Calculated properties

With DFT-PBEsol, we obtain for SrNiTeO6 [P312] a lowest optical phonon at the zone centre (negative if imaginary) of 123.8 cm⁻¹. Calculations on dinickel boride [I4/mcm] (-1.2% [001] uniaxial strain) with hybrid DFT (HSE06) yield a lowest optical phonon at the zone centre (negative if imaginary) of 144.1 cm⁻¹. With DFT-PBEsol, we obtain for Ti2Cd [I4/mmm] a lowest optical phonon at the zone centre (negative if imaginary) of 109.6 cm⁻¹. Calculations on CuAu-type copper indium sulfide (+1% (100) biaxial strain) with DFT (r2SCAN) yield a lowest optical phonon at the zone centre (negative if imaginary) of 66.76 cm⁻¹. With DFT-PBEsol, we obtain for KHBrI [Pm] a lowest optical phonon at the zone centre (negative if imaginary) of 36.37 cm⁻¹, a mean electronic relative permittivity of 2.849 and a long-wavelength refractive index (mean over directions) of 1.688. With HSE06+D3(BJ), we obtain for PtNbSe4 [P2/m] (on the lattice of ZrNbSe4) a lowest optical phonon at the zone centre (negative if imaginary) of -136.3 cm⁻¹. With PET-OMAD-S+D3(BJ) (machine-learned potential), we obtain for Ag2CdSiS4 [Pmn21] a lowest optical phonon at the zone centre (negative if imaginary) of 35.22 cm⁻¹. With r2SCAN+D3(BJ), we obtain for TiSiC2 [R3m] a lowest optical phonon at the zone centre (negative if imaginary) of 74.84 cm⁻¹, a mean electronic relative permittivity of 12.07 and a long-wavelength refractive index (mean over directions) of 3.474. Calculations on Si7C [Pmm2] (in the unit cell of Ge7C) with hybrid DFT (HSE06) yield a lowest optical phonon at the zone centre (negative if imaginary) of 153.4 cm⁻¹. Calculations on Ti3ZnC [P6_3/mmc] with DFT-PBEsol yield a lowest optical phonon at the zone centre (negative if imaginary) of 123.0 cm⁻¹, a resistivity from phonons at 300 K (in the basal plane) of 100.6 μΩ cm, a resistivity from phonons at 300 K (along c) of 38.66 μΩ cm, an electron-phonon coupling constant λ of 0.387 and an electrons' mean free path at 300 K of 3.369 nm. With DFT-PBEsol, we obtain for GeSi7C2 [R3m] (at 4 GPa) a lowest optical phonon at the zone centre (negative if imaginary) of 67.68 cm⁻¹. Calculations on ZrRuSi2 [R-3m] (on the lattice of ZrCoSi2) with PET-OMat-S (machine-learned potential) yield a lowest optical phonon at the zone centre (negative if imaginary) of 189.0 cm⁻¹. With SevenNet-l3i5 (machine-learned potential), we obtain for Cd2PbS2Te [I-4m2] a lowest optical phonon at the zone centre (negative if imaginary) of 25.35 cm⁻¹. With hybrid DFT (HSE06), we obtain for NbRh [P4/mmm] ([100], [001] shear strain component = +3.6%) a lowest optical phonon at the zone centre (negative if imaginary) of 152.3 cm⁻¹. With hybrid DFT (HSE06), we obtain for Nb2ZnC [P6_3/mmc] (+2% (10-10) biaxial strain) a lowest optical phonon at the zone centre (negative if imaginary) of 64.89 cm⁻¹. With SevenNet-l3i5 (machine-learned potential), we obtain for K2RbYI6 [R3] a lowest optical phonon at the zone centre (negative if imaginary) of 21.46 cm⁻¹. Calculations on Zr2SnS2Se4 [P3m1] (-2.4% uniaxial strain along [11-20]) with rVV10 yield a lowest optical phonon at the zone centre (negative if imaginary) of 21.19 cm⁻¹. Calculations on Nb5Ag [P4/mmm] (on the lattice of Nb5Cu) with DFT-PBEsol yield a lowest optical phonon at the zone centre (negative if imaginary) of 79.83 cm⁻¹. With DFT-PBEsol, we obtain for Mg4PdAg [P4/mmm] a lowest optical phonon at the zone centre (negative if imaginary) of 60.90 cm⁻¹, a resistivity from phonons at 300 K (in the basal plane) of 5.045 μΩ cm, a resistivity from phonons at 300 K (along c) of 5.647 μΩ cm, an electron-phonon coupling constant λ of 0.232 and an electrons' mean free path at 300 K of 20.72 nm. Calculations on MgTaNi2 [Fm-3m] with BEEF-vdW yield a lowest optical phonon at the zone centre (negative if imaginary) of 127.3 cm⁻¹. With DFT (r2SCAN), we obtain for Ca3SSe2 [P-3m1] (at 0.5 GPa) a lowest optical phonon at the zone centre (negative if imaginary) of 100.6 cm⁻¹, a mean lattice thermal conductivity at 300 K of 9.424 W/(m K), a lattice thermal conductivity across the c axis at 300 K of 9.849 W/(m K), a lattice thermal conductivity along the c axis at 300 K of 8.574 W/(m K) and a mean lattice thermal conductivity at 300 K with a single isotope of each element of 10.01 W/(m K). Calculations on SrMg2InGe [I4mm] with DFT-PBEsol yield a lowest optical phonon at the zone centre (negative if imaginary) of 85.69 cm⁻¹, a resistivity from phonons at 300 K (in the basal plane) of 13.74 μΩ cm, a resistivity from phonons at 300 K (along c) of 32.27 μΩ cm, an electron-phonon coupling constant λ of 0.242 and an electrons' mean free path at 300 K of 13.92 nm. Calculations on ZnO2 [Pa-3] (-4.5% biaxial strain in the (001) plane, other dimensions held) with DFT (r2SCAN) yield a lowest optical phonon at the zone centre (negative if imaginary) of 119.1 cm⁻¹, a mean electronic relative permittivity of 3.784 and a long-wavelength refractive index (mean over directions) of 1.945. With DFT-PBEsol, we obtain for Ge3Pb3C2 [Cm] a lowest optical phonon at the zone centre (negative if imaginary) of 38.68 cm⁻¹. With PET-OMat-S (machine-learned potential), we obtain for In3Al2N3As2 [R3m] (at 1.5 GPa) a lowest optical phonon at the zone centre (negative if imaginary) of 28.97 cm⁻¹. Calculations on Na2Al2S3Te [C2] with DFT-PBEsol yield a lowest optical phonon at the zone centre (negative if imaginary) of 69.00 cm⁻¹, a mean electronic relative permittivity of 4.660 and a long-wavelength refractive index (mean over directions) of 2.159. With MACE-MPA-0 (machine-learned potential), we obtain for Mg3TaN3 [Cmcm] a lowest optical phonon at the zone centre (negative if imaginary) of 50.46 cm⁻¹. With DFT-PBEsol, we obtain for Ca2BN2I [R-3m] a lowest optical phonon at the zone centre (negative if imaginary) of 73.71 cm⁻¹, a mean lattice thermal conductivity at 300 K of 5.354 W/(m K), a lattice thermal conductivity across the c axis at 300 K of 6.577 W/(m K), a lattice thermal conductivity along the c axis at 300 K of 2.908 W/(m K) and a mean lattice thermal conductivity at 300 K with a single isotope of each element of 5.410 W/(m K). Calculations on MgScHf2N [P4/mmm] with DFT-PBEsol yield a lowest optical phonon at the zone centre (negative if imaginary) of 131.6 cm⁻¹, a resistivity from phonons at 300 K (in the basal plane) of 24.65 μΩ cm, a resistivity from phonons at 300 K (along c) of 18.79 μΩ cm, an electron-phonon coupling constant λ of 0.301 and an electrons' mean free path at 300 K of 7.112 nm. With PET-OMat-S (machine-learned potential), we obtain for TiAgIn [P6_3/mmc] a lowest optical phonon at the zone centre (negative if imaginary) of 41.46 cm⁻¹. Calculations on Sc8Zr2ZnHg [I4/mmm] with hybrid DFT (HSE06) yield a lowest optical phonon at the zone centre (negative if imaginary) of 60.85 cm⁻¹. With DFT-PBEsol, we obtain for Y3PdAg2 [P4/mmm] (at 1 GPa) a lowest optical phonon at the zone centre (negative if imaginary) of 61.11 cm⁻¹.